Task: estimate the RPBE on r2SCAN geometries result for Mn migration by the vacancy mechanism in Mo2C [Pbcn] (on Mo's site, paired with a vacancy of Mo, axes a < c < b).
Answer: m_Mn, lowest-energy state 2.57 μB